crystalline V3ZrN4/amorphous Al2O3 interface
functional: DFT-r2SCAN
remark: a learned potential made the glass
vacuum work function of the separated metal slab: 3.051 eV
work of separation with slabs frozen at the interface geometry: 1.573 J/m²

crystalline Ta3Hf/amorphous ZrO2 interface, with 7 O/nm² at the interface
functional: DFT-r2SCAN
remark: a learned potential made the glass
vacuum work function of the separated metal slab: 4.226 eV
work of separation with slabs frozen at the interface geometry: 2.437 J/m²

crystalline ReRu on amorphous HfO2 with 4.5 O/nm² between them
functional: DFT-r2SCAN
remark: a learned potential made the glass
vacuum work function of the separated metal slab: 5.666 eV
work of separation with slabs frozen at the interface geometry: 2.062 J/m²

crystalline V3Zr/amorphous HfO2 interface, with 2 O/nm² at the interface
functional: DFT-r2SCAN
remark: a learned potential made the glass
vacuum work function of the separated metal slab: 4.037 eV
work of separation with slabs frozen at the interface geometry: 3.646 J/m²

largely disordered TlZr on amorphous Al2O3 with 4.5 O/nm² between them
functional: DFT-r2SCAN
remark: a learned potential made the glass
vacuum work function of the separated metal slab: 4.202 eV

crystalline AgZr/amorphous HfO2 interface
functional: DFT-r2SCAN
remark: a learned potential made the glass
vacuum work function of the separated metal slab: 3.510 eV
work of separation with slabs frozen at the interface geometry: 2.873 J/m²

TiSi3/amorphous HfO2 interface
functional: DFT-r2SCAN
remark: a learned potential made the glass
vacuum work function of the separated metal slab: 4.320 eV
work of separation with slabs frozen at the interface geometry: 1.819 J/m²

V3Mo/amorphous Al2O3 interface
functional: DFT-r2SCAN
remark: a learned potential made the glass
vacuum work function of the separated metal slab: 3.834 eV
work of separation with slabs frozen at the interface geometry: 2.965 J/m²

Ga3Co/amorphous Al2O3 interface
functional: DFT-r2SCAN
remark: a learned potential made the glass
vacuum work function of the separated metal slab: 4.218 eV
work of separation with slabs frozen at the interface geometry: 0.709 J/m²

Sn3Al on amorphous HfO2
functional: DFT-r2SCAN
remark: a learned potential made the glass
vacuum work function of the separated metal slab: 4.217 eV
work of separation with slabs frozen at the interface geometry: 1.313 J/m²

crystalline Pt/amorphous Al2O3 interface, with 4.5 O/nm² at the interface
functional: DFT-r2SCAN
remark: a learned potential made the glass
vacuum work function of the separated metal slab: 6.374 eV
work of separation with slabs frozen at the interface geometry: 1.501 J/m²

WSi3/amorphous ZrO2 interface
functional: DFT-r2SCAN
remark: a learned potential made the glass
vacuum work function of the separated metal slab: 4.690 eV
work of separation with slabs frozen at the interface geometry: 1.877 J/m²

CdTa/amorphous ZrO2 interface
functional: DFT-r2SCAN
remark: a learned potential made the glass
vacuum work function of the separated metal slab: 3.884 eV
work of separation with slabs frozen at the interface geometry: 1.034 J/m²

crystalline MoVN2/amorphous ZrO2 interface, with 2 O/nm² at the interface
functional: DFT-r2SCAN
remark: a learned potential made the glass
vacuum work function of the separated metal slab: 4.811 eV
work of separation with slabs frozen at the interface geometry: 3.048 J/m²

crystalline W3Lu/amorphous HfO2 interface, with 7 O/nm² at the interface
functional: DFT-r2SCAN
remark: a learned potential made the glass
vacuum work function of the separated metal slab: 3.862 eV
work of separation with slabs frozen at the interface geometry: 3.819 J/m²

largely disordered CdTc on amorphous HfSiO4 with 2 O/nm² between them
functional: DFT-r2SCAN
remark: a learned potential made the glass
vacuum work function of the separated metal slab: 4.221 eV
work of separation with slabs frozen at the interface geometry: 1.313 J/m²

crystalline CrNi/amorphous ZrO2 interface
functional: DFT-r2SCAN
remark: a learned potential made the glass
vacuum work function of the separated metal slab: 4.660 eV
work of separation with slabs frozen at the interface geometry: 2.951 J/m²

crystalline Mo3TaN4/amorphous Al2O3 interface, with 7 O/nm² at the interface
functional: DFT-r2SCAN
remark: a learned potential made the glass
vacuum work function of the separated metal slab: 6.192 eV

largely disordered AlCd/amorphous ZrO2 interface, with 2 O/nm² at the interface
functional: DFT-r2SCAN
remark: a learned potential made the glass
vacuum work function of the separated metal slab: 4.556 eV
work of separation with slabs frozen at the interface geometry: 2.194 J/m²

crystalline Mo3Nb on amorphous HfO2 with 2 O/nm² between them
functional: DFT-r2SCAN
remark: a learned potential made the glass
vacuum work function of the separated metal slab: 4.292 eV
work of separation with slabs frozen at the interface geometry: 2.914 J/m²

Ta3Ir on amorphous HfSiO4
functional: DFT-r2SCAN
remark: a learned potential made the glass
vacuum work function of the separated metal slab: 4.051 eV
work of separation with slabs frozen at the interface geometry: 2.216 J/m²

largely disordered CaHf/amorphous Al2O3 interface, with 4.5 O/nm² at the interface
functional: DFT-r2SCAN
remark: a learned potential made the glass
vacuum work function of the separated metal slab: 2.857 eV

Lu3Y/amorphous HfO2 interface
functional: DFT-r2SCAN
remark: a learned potential made the glass
vacuum work function of the separated metal slab: 3.105 eV
work of separation with slabs frozen at the interface geometry: 4.218 J/m²

crystalline TaWC2 on amorphous HfO2 with 4.5 O/nm² between them
functional: DFT-r2SCAN
remark: a learned potential made the glass
vacuum work function of the separated metal slab: 5.284 eV